Crystal & Case & Method & Remark & Core-level Ga 2p binding-energy shift (relative to its element's mean in the defect-free film) [eV] \\
\hline
amorphous InGaZnO$_4$ (a-InGaZnO$_4$) & Ga atom (neighbours O at 1.85, 1.93, 1.93, 1.96 and 2.09 Å; nearest metal Zn at 3.04 Å; 2.68 Å from the defect) at interstitial H (charge +1; as a hydroxyl; nearest metals In at 2.5 Å, Ga at 2.6 Å, Ga at 2.7 Å, Zn at 2.7 Å and In at 3.0 Å) & r2SCAN ΔSCF & not checked against measurements; a learned potential made the glass; without the cell's charged background, about 0.2 eV higher per unit of positive charge & -0.13 \\